First-principles data

r²SCAN predicts that InGaZnO<sub>4</sub>:S (R3m) at a doping concentration of 7.7×10²⁰ cm⁻³ (1.56% of O replaced) (Ga and Zn on distinct layers, neutral supercell dopants, site coordinated by 1 Ga + 3 Zn, host r2SCAN lattice constants, 3m site symmetry, SOC neglected) (remark: not checked against measurements; another form is close in energy, and other methods may prefer it) has a mean S-p state energy in the valence band, E − E<sub>VBM</sub> of -0.25 eV, a bottom of the S p level in the valence band (above the valence band edge) of -0.33 eV, a top of the S p level in the valence band above the valence band edge of -0.10 eV, an occupancy of the S-derived p level in the VB of 100 % and a share on S of the S p level in the valence band of 26 %.